First-principles data

| Formula | Space group | System | Method | Theoretical energy gap [eV] |
|---|---|---|---|---|
| WMoS$_3$Se | #8 | atomically thin sheet, layer count 1 | evGW0@PBEsol | 2.62 |
| TlGeF$_2$Br | #11 | - | HSE06 | 3.55 |
| Mn$_2$Ga$_2$Si | - | (0001)-oriented film, slab thickness of about 10 Å, indexed in the ordered cell, Ga atoms nearest the surface replaced with Al | SOGGA | 0.00 |
| Ti$_3$AsSe$_3$ | #176 | (11$\bar{2}$0) slab, 9.8 Å slab | HSEsol | 0.00 |
| FeCo2Pt | - | (100) film, about 7 Å thick, with Ru for the outermost Fe | r2SCAN | 0.00 |
| CaZr$_5$N$_6$ | - | (010)-oriented film, t$_{film}$ ≈ 15 Å, surface ∥ parent {110}_cubic, outermost N → C | PBEsol | 0.00 |
| Hf2VPt | P4/mmm | (110) surface, 6.9 Å film | BLYP | 0.00 |
| Hg$_2$ZnSTe$_2$ | #156 | (11$\bar{2}$0) slab, 8.7 Å slab | HSEsol | 1.64 |